rutile SnO2 (P42/mnm), Hf on Sn's site, neutral; DFT-HSE06; radial distance R of the 2 nearest O atoms from Hf 2.07 Å; stretching force constant between hafnium and each of its 2 nearest oxygen atoms 5.6 eV/Å²; hafnium–oxygen separation for the 3rd to 6th closest neighbouring oxygen atoms 2.07 Å; Hf–O stretching force constant for the 3rd to 6th nearest O atoms 6.3 eV/Å²
B4 ZnO, Hf_Zn center, net charge +2 e; DFT-r2SCAN; radial distance R of the 3 nearest O atoms from Hf 1.96 Å; stretching force constant between hafnium and each of its 3 nearest oxygen atoms 17.9 eV/Å²; 4th shortest Hf–O interatomic distance 1.97 Å; spring constant along the line from hafnium to the 4th closest oxygen atom 16.7 eV/Å²
α-Al2O3 (No. 167), Hf_Al center, net charge +1 e; DFT-r2SCAN; radial distance R of the 3 nearest O atoms from Hf 1.97 Å; stretching force constant between hafnium and each of its 3 nearest oxygen atoms 16.5 eV/Å²; hafnium–oxygen separation for the 4th to 6th closest neighbouring oxygen atoms 2.11 Å; k_stretch(Hf–O) for the 4th–6th nearest O 6.0 eV/Å²
wurtzite BeO (No. 186), Hf_Be center, net charge +2 e; DFT-PBEsol; radial distance R of the 3 nearest O atoms from Hf 1.90 Å; 4th shortest Hf–O interatomic distance 1.94 Å